DFT results

* aluminium nitride, Be–B defect pair (Be_Al–B_Al), charge -1, atom: Be with 4 N at 1.79 to 1.98 Å, part of the defect: r²SCAN ΔSCF (remark: such values missed their lab check, which had only other elements) Be 1s core-level binding energy shift relative to substitutional Be on the Al site in charge state -1 0.15 eV